Calculated properties

When the ligand transfer O* + CCl4 → O-CCl3* + Cl*, which hands Cl to a top Zn atom (originally bonded to 3 O) on bare wz-ZnO(10$\bar{1}$0) (A = 1.34 nm² per surface cell) is calculated with rev-vdW-DF2//r2SCAN+rVV10 (remark: not checked against measurements), the activation barrier relative to the adsorbed state is 0.74 eV, the transition-state energy relative to the separated reactants is 0.09 eV and the overall activation barrier (maximum energy increase from any state to a subsequent one) is 0.74 eV.

When a surface Al atom (bonded to 6 Ru and 2 Al, and to N and Si of the adsorbate; 0.2 Å above the adsorbate-free surface's top heavy atom) beside reacted SiH3(NMe2) (split into C2H7NSi (on Al and Ru) and 2 × H (on Ru)) on pristine RuAl(110) (adsorbed at a surface density of 1.00 × 10¹⁴ per cm²) is calculated with RPBE ΔSCF on r2SCAN+rVV10 geometries (remark: its lab check passed, but had no case like this; other products may be lower), the Al 2p3/2 CLS relative to the substrate component is 0.62 eV.

We ran r2SCAN meta-GGA on an In atom (bonded to 4 O and 1 H; to 5 O without the defect; 1.84 Å from the defect) at an O vacancy holding two H (charge 0; as two H on metals; the missing O was bonded to 2 In, 1 Ga and 1 Zn; nearest metals In at 2.1 Å, Zn at 2.2 Å, Ga at 2.3 Å, In at 2.6 Å and Zn at 3.0 Å) in InGaZnO$_4$ in the amorphous state (remark: such values missed their lab check, which had only other elements; a learned potential made the glass) and found that its ¹¹⁵In C_Q is -255 MHz and its quadrupolar asymmetry parameter η$_Q$ is 0.50.

When the gas-phase reaction SbH2(SH) → SbH + H2S is calculated with ωB97M(2)//PBE0-D3(BJ) (remark: not checked against measurements), the ΔH_298K for the reaction is 129.9 kJ mol⁻¹.

We ran GGA-PBEsol on α-PbO2-type TiO2 with 2 Al for Ti and 1 O vacancy in 8 formula units (one quasi-random cell, stress-free) (remark: the same calculation in r2SCAN+rVV10 missed its lab check; these methods wrongly put other TiO2 phases below rutile; the α-PbO2-type cell's phonons weren't tested) and found that its energy difference ΔE relative to the rutile structure is 14.8 meV per formula unit.

We ran HSE06 hybrid DFT on Ni-substituted polar orthorhombic Hf$_{0.5}$Zr$_{0.5}$O$_2$ with Ni on 9.38% of cation sites and 4.69% of the O sites vacant to compensate it (σ = 0, Zr$_{15}$Hf$_{14}$Ni$_3$O$_{61}$ SQS (one configuration), monodomain, direction 1 = longest axis, direction 3 = +P defined from the fluorite structure) (remark: not checked against measurements) and found that its piezoelectric stress coefficient e$_{33}$ is -0.66 C m⁻², its piezoelectric stress coefficient e$_{31}$ is -0.48 C m⁻², its piezoelectric stress coefficient e$_{32}$ is -0.70 C m⁻², its piezoelectric stress coefficient e$_{15}$ is 0.03 C m⁻² and its piezoelectric stress coefficient e$_{24}$ is 0.93 C m⁻².

We ran B2GP-PLYP-D3(BJ)//ωB97X-D3(BJ) on gaseous Zn(EtCp)⁺ (singlet, cation of: (ethylcyclopentadienyl)zinc) and found that its E(triplet) − E(singlet) is 0.33 eV.

We ran ωB97M-V/SMD//B3LYP-D4 on the aqueous-phase reaction of HF plus H$_3$PO$_4$ with the low-k SiCOH model cluster Si(CH$_3$)$_3$–OSiH$_3$ that breaks the Si–O bond (reactants plus 3 explicit H2O, preformed etchant complex conc. 1 M, direct non-adduct route) (remark: this method missed its lab check) and found that its effective activation Gibbs energy at 25 °C (maximum rise above the lowest preceding minimum, reactants included) is 99.6 kJ mol⁻¹ and its decadic logarithm of the Eyring–Polanyi rate per bond in s⁻¹ at 25 °C with the pre-formed etchant complex at 1 mol dm⁻³ is -4.7.

We ran r2SCAN-D4/SMD//B3LYP-D4 on the aqueous cleavage of the Si-B bond of SiH2(OH)-BH3⁻ (a cluster model of boron-doped silicon) by HF (microsolvated by 3 additional H2O, c(etchant) = 1 mol/L, direct path without an adduct) (remark: this method missed its lab check; no saddle was found, so a constrained structure stands in for it) and found that its Gibbs energy of the second transition state relative to the separated reactants (Si-F forms and Si-B breaks, 25 °C) is 40.2 kJ/mol.

When the Ta(C$_2$H$_5$)(CH$_3$)$_3$Cl* + H* -> Ta(CH$_3$)$_3$Cl* + C$_2$H$_6$* step on the Al-terminated Al$_3$Ta(110) slab is calculated with harmonic transition-state theory on RPBE//rev-vdW-DF2 (remark: only an estimate, as no saddle converged), the log₁₀(k_−1/s⁻¹), reverse step, per site with θ = 1 for each reacting adsorbate, T = 300 °C is -10.2.

We ran HSE06 at r2SCAN's lattice on H$_{\mathrm{i}}$-N$_{\mathrm{i}}$ in monoclinic hafnia (C1 geometry, q = +2) (remark: the structure may be metastable in r2SCAN) and found that its H···A distance (A = nearest acceptor faced by the defect H, here O) is 2.044 angstrom and its N–H bond length at the defect is 1.027 angstrom.

We ran r2SCAN meta-GGA on the Zn$_{\mathrm{Si}}$ defect in silicon-I (spin magnetic moments of 2 and 1 μB in charge states 0 and -1, respectively) (remark: the spin is unsure; the carrier changes its orbital on the way; from an extrapolated curve; such barriers missed their lab check, and real ones can be far lower) and found that its classical electron trapping barrier from configuration-coordinate potential energy curves, defect charge 0 before capture is 1.49 eV and its classical barrier for hole capture at charge state -1 (configuration-coordinate diagram) is 0.24 eV.